Within optB88-vdW//r2SCAN+rVV10, the reaction BuSH → SBu* + H* (by S-H scission, opening one of the surface's Si-N bonds; BuSH = butanethiol) on amorphous Si3N4 with 4.3 NH2 and 4.3 NH per nm² (1.16 nm² cell) (remark: not checked against measurements; its edge-sharing tetrahedra may be unusually reactive; one patch of a glass that a learned potential made; the slab has a lower form) is found to have a reaction energy (from the separated reactants to the adsorbed products) of -0.85 eV. CH3CH2CH2CH adsorbed on Ru(0001) was studied in rev-vdW-DF2, where its net Bader charge on the adsorbate equals -0.39 e, its work function change on adsorption (one adsorbate per 1.02 nm²) equals -0.55 eV and its highest harmonic wavenumber of the adsorbate equals 3006 cm-1. WCl6* + SiH3* → WCl5* + SiH3Cl* on tetragonal WSi2(112) (Si termination) was studied in RPBE//rev-vdW-DF2 (remark: this method puts whole depositions too far uphill), where its reaction energy (each species adsorbed separately) equals 0.21 eV. A Ga atom (bonded to 4 O; 3.89 Å from the defect) at an O vacancy (charge 0; the missing O was bonded to 3 In; nearest metals In at 1.9 Å, In at 2.0 Å, In at 2.1 Å, Zn at 2.9 Å and Ga at 3.4 Å) in amorphous InGaZnO4 (cooled at 3 K/ps) was studied in r2SCAN meta-GGA (remark: not checked against measurements; a learned potential made the glass; with the core hole its sign may differ), where its initial-state Ga 1s binding-energy shift (relative to its element's mean in the defect-free film) equals 0.48 eV and its initial-state Ga 1s binding-energy shift (relative to the same atom without the defect) equals -0.09 eV. A defect pair of an interstitial H atom and Fe incorporated on the Ga sublattice in GaN (charge 0, spin 2, about Cs symmetry, nucleus: Ga with 4 N at 1.92 to 1.96 Å, 3.25 Å from the atom with the most spin, mean of 2 alike) was studied in HSE06 hybrid DFT, where its quadrupole coupling eQVzz/h of ⁶⁹Ga equals -5.43 MHz, its field-gradient asymmetry η equals 0.45, its net spin on the atom (in its Voronoi cell) equals 0.010 electrons, its net s spin on the atom (in its PAW sphere) equals 0.003 electrons, its net p spin on the atom (in its PAW sphere) equals 0.005 electrons and its net d spin on the atom (in its PAW sphere) equals 0.003 electrons. Within HSE06 hybrid DFT, the tetragonal (P42/nmc) phase of Hf0.5Zr0.5O2 doped with Ni on 9.38% of cation sites, with 4.69% of the O sites vacant for charge compensation (0 GPa, Zr15Hf14Ni3O61 quasirandom supercell, single configuration) (remark: not checked against measurements; the tetragonal cell is distorted, and is tetragonal only on average) is found to have a shortest edge of the pseudocubic cell of 5.063 Å, a middle edge of the pseudocubic cell of 5.065 Å and a longest edge of the pseudocubic cell of 5.132 Å. Within r2SCAN+rVV10//rev-vdW-DF2, the CH3Cl* ⟶ CH3* + Cl* dissociation on the mixed Ru/Si-terminated (110) facet of RuSi (CsCl type) (remark: the same calculation in rev-vdW-DF2 missed its lab check) is found to have an activation barrier from the adsorbed reactant of 1.21 eV and an energy of the transition state relative to the gas-phase reactant of 0.63 eV. SiOH adsorbed on Mo(110) was studied in r2SCAN+rVV10//rev-vdW-DF2 (remark: the same calculation in rev-vdW-DF2 missed its lab check), where its formation energy (against H2O(g), SiH4(g) and H2(g)) equals -2.44 eV. Within ωB97M-V//r2SCAN+rVV10, atomic H adsorbed on bare monoclinic ZrO2(001) (coverage 0.93 per nm²) (remark: not checked against measurements; the surface is metastable, as it has a lower form) is found to have an adsorption energy (negative if bound) of -1.57 eV and an adsorption energy (against half a free H2 molecule) of 0.78 eV. SnCl4 adsorbed on the clean anatase TiO2(101) surface (associative (non-dissociative) adsorption at 0.86 nm⁻²) was studied in r2SCAN+rVV10, where its net Bader charge on the adsorbate equals -0.04 e and its vacuum level shift on adsorption equals 0.53 eV. Within HSE06 + Boltzmann transport with a constant relaxation time, Ni5La2B4 (C2/m) (crystal structure from r²SCAN, cell edges b, c, a in order of increasing length) (remark: the same calculation in r2SCAN missed its lab check on Hall coefficients for a constant mean free path; so anisotropic that a polycrystal's value can lie far from the mean) is found to have an ordinary weak-field Hall coefficient at 295 K (negative if electron-like) (averaged over directions) of -3.96 ×10⁻¹⁰ m³/C. Within B2GP-PLYP-D3(BJ)//ωB97X-D3(BJ), the gas-phase ion-pair formation e⁻ + EtOH → OEt⁺ (rearranged) + H⁻ + e⁻ (parent molecule: ethanol) (remark: not checked against measurements) is found to have a thermochemical threshold energy at 0 K of 10.09 eV.